Simulation summary

Crystal	Symmetry	Case	Method	Remark	Result
Ti₂Ru₃IrAl₂	No. 123	cobalt substituting for ruthenium (Co_Ru) (next to 4 Al and 4 Ti), sublattice concentration 1/12	DFT-PBEsol	-	density of states within about 0.4 eV of the Fermi level 0.305 states/eV per atom
CaMo6Se8	R-3	P substituting for Se (next to 1 Ca and 3 Mo), 1 in 16	BLYP	-	density of states within about 0.4 eV of the Fermi level 0.437 states/eV per atom
Pt₉Zn₂Sn	No. 123	-	DFT (LDA)	-	density of states within about 0.4 eV of the Fermi level 0.710 states/eV per atom
Zr2PtPd	Pmn21	-	hybrid DFT (HSE06)	-	density of states within about 0.4 eV of the Fermi level 0.531 states/eV per atom
Co3Ni5	Pmm2	neutral Co-on-Ni antisite (site 4 of 5), 32-atom cell	DFT-PBEsol	-	density of states within about 0.4 eV of the Fermi level 1.186 states/eV per atom; spin polarisation near the Fermi level -65.30 %; net spin moment of the cell 33.67 μB; largest spin moment on one atom 1.726 μB
La₃Ga₄Cl	No. 140	sulfur substituting for chlorine (S_Cl), sublattice concentration 1/4	r2SCAN+rVV10	-	density of states within about 0.4 eV of the Fermi level 0.327 states/eV per atom
Zr₃NbAl₁₂	No. 99	-	rev-vdW-DF2	-	density of states within about 0.4 eV of the Fermi level 0.300 states/eV per atom
Hf₃Ir₂PdZnIn₂	No. 38	-	DFT (r2SCAN)	-	density of states within about 0.4 eV of the Fermi level 0.449 states/eV per atom
LaInAl	No. 187	-	DFT (r2SCAN)	-	density of states within about 0.4 eV of the Fermi level 0.490 states/eV per atom
YAlSi	No. 109	neutral antisite silicon on the aluminum sublattice (Si_Al), cell size N_atoms = 30	DFT (r2SCAN)	-	density of states within about 0.4 eV of the Fermi level 0.290 states/eV per atom
EuSeO3Cl	Pnma	Cr substituting for Se, 1 in 4	DFT (r2SCAN)	doubtful: the run may have ended in a false, metastable or unconverged electronic or spin state	density of states within about 0.4 eV of the Fermi level 0.385 states/eV per atom; spin polarisation near the Fermi level 99.97 %; largest spin moment on one atom 6.314 μB
ScNi₆Si₆	No. 162	-	hybrid DFT (HSE06)	-	density of states within about 0.4 eV of the Fermi level 0.315 states/eV per atom
Ni₉In₂Sb	No. 123	neutral indium monovacancy (V_In), cell size N_atoms = 48	DFT-PBEsol	-	density of states within about 0.4 eV of the Fermi level 1.098 states/eV per atom; spin polarisation near the Fermi level -21.14 %; net spin moment of the cell 5.892 μB; largest spin moment on one atom 0.399 μB
Ca2PdAl3	R-3m	In substituting for Al, 1 in 12	AM05	-	density of states within about 0.4 eV of the Fermi level 0.490 states/eV per atom
W4Mo3	C2/m	neutral W vacancy (next to 3 Mo and 5 W), 28-atom cell	AM05	-	density of states within about 0.4 eV of the Fermi level 0.547 states/eV per atom
MnFeHfSi₂	No. 119	neutral iron monovacancy (V_Fe), cell size N_atoms = 25	DFT (r2SCAN)	-	density of states within about 0.4 eV of the Fermi level 0.420 states/eV per atom; spin polarisation near the Fermi level -0.67 %; net spin moment of the cell 21.48 μB; largest spin moment on one atom 2.834 μB
ordered Ba₀.₂₅Ca₀.₇₅Al₂	No. 8	neutral aluminum monovacancy (V_Al) (site 1 of 6), cell size N_atoms = 36	optPBE-vdW	-	density of states within about 0.4 eV of the Fermi level 0.511 states/eV per atom
Ti₅Rh₃	No. 229	neutral antisite rhodium on the titanium sublattice (Rh_Ti) (next to 8 Ti), cell size N_atoms = 32	r2SCAN+SOC	-	density of states within about 0.4 eV of the Fermi level 0.971 states/eV per atom
Hf₄FeCu₃	No. 47	-	rev-vdW-DF2	-	density of states within about 0.4 eV of the Fermi level 0.857 states/eV per atom
Hf₆PdIn₂	No. 189	neutral hafnium self-interstitial (Hfᵢ), cell size N_atoms = 27	DFT-PBEsol	-	density of states within about 0.4 eV of the Fermi level 0.873 states/eV per atom
MnHfAs₂	No. 164	phosphorus substituting for arsenic (P_As) (next to 6 Hf), with 25% phosphorus	mBEEF	-	density of states within about 0.4 eV of the Fermi level 0.360 states/eV per atom; spin polarisation near the Fermi level -5.32 %; net spin moment of the cell 7.565 μB; largest spin moment on one atom 3.736 μB
YCo₃Ga₂	No. 191	zirconium substituting for yttrium (Zr_Y) (6-fold site), sublattice concentration 1/6	hybrid DFT (HSE06)	-	density of states within about 0.4 eV of the Fermi level 0.305 states/eV per atom; spin polarisation near the Fermi level 0.37 %; net spin moment of the cell 26.74 μB; largest spin moment on one atom 2.111 μB
WSi₄C₅	No. 156	germanium substituting for silicon (Ge_Si) (site 2 of 4), sublattice concentration 1/16	mBEEF	-	density of states within about 0.4 eV of the Fermi level 0.190 states/eV per atom
Ba5V5O14	P-3m1	Mo substituting for V (site 2 of 3), 1 in 5	DFT-PBEsol	-	density of states within about 0.4 eV of the Fermi level 0.383 states/eV per atom; spin polarisation near the Fermi level 45.04 %; net spin moment of the cell 3.497 μB; largest spin moment on one atom 1.521 μB
WMoGe₂Si₂	No. 123	-	r2SCAN+SOC	-	density of states within about 0.4 eV of the Fermi level 0.152 states/eV per atom
MgLa₂Ir₄Si₃	No. 21	nickel substituting for iridium (Ni_Ir) (site 2 of 3), sublattice concentration 1/12	DFT-PBEsol	-	density of states within about 0.4 eV of the Fermi level 0.574 states/eV per atom
CaPd2Ag4	I4/mmm	neutral Ag-on-Pd antisite, 28-atom cell	optB86b-vdW	-	density of states within about 0.4 eV of the Fermi level 0.328 states/eV per atom
Pd9CuIn2	P4/mmm	neutral In-on-Pd antisite (site 1 of 4), 24-atom cell	WC	-	density of states within about 0.4 eV of the Fermi level 0.744 states/eV per atom
TaMoN	No. 129	tin substituting for tantalum (Sn_Ta), sublattice concentration 1/8	WC	-	density of states within about 0.4 eV of the Fermi level 0.316 states/eV per atom
Hf₅CN₄	No. 139	neutral nitrogen monovacancy (V_N) (site 1 of 2), cell size N_atoms = 50	BEEF-vdW	-	density of states within about 0.4 eV of the Fermi level 0.276 states/eV per atom
Hf₂Zr₅C₃N₄	No. 8	neutral zirconium monovacancy (V_Zr) (site 1 of 5), cell size N_atoms = 42	DFT-PBEsol	-	density of states within about 0.4 eV of the Fermi level 0.260 states/eV per atom
Nb₄VC₂N₃	No. 156	neutral niobium monovacancy (v_Nb) (site 4 of 4), cell size N_atoms = 40	hybrid DFT (HSE06)	-	density of states within about 0.4 eV of the Fermi level 0.294 states/eV per atom